Calculated properties

Calculations on monoclinic Zn<sub>4</sub>CuAg [#12] with r2SCAN+SOC yield a cell volume per atom of 14.0 Å³ per atom.